Crystal	Space group	Functional	Remark	Energy of mixing ΔE_mix (reference states: CdSiPAs and CdGePAs, both in space group Cc) [meV atom⁻¹]
Cd4SiGe3P4As4	P1	PBE0	doubtful: it includes the strain energy of another functional's geometry	0.566
ordered CdSi0.75Ge0.25PAs	P1, no. 1	DFT-HSE06	-	0.911
Cd2SiGeP2As2	P1	SevenNet-l3i5 (machine-learned potential)	-	-4.185